the reaction C2H4* → 2 CH2* on Ir(211)
functional: RPBE//rev-vdW-DF2
activation barrier from the adsorbed reactant: 1.05 eV
energy of the transition state relative to the gas-phase reactant: -0.27 eV

reaction RuCp2* → Ru(Cp)* + (Cp)* on Ru(0001) precovered with 10.1 H per nm², 1.59 nm² cell
functional: rev-vdW-DF2
remark: this method missed its lab check on clean surfaces' barriers; the search may have missed a lower arrangement of the layer; DFT didn't follow the whole path
activation barrier from the adsorbed reactant: 1.34 eV
energy of the transition state relative to the gas-phase reactant: 0.46 eV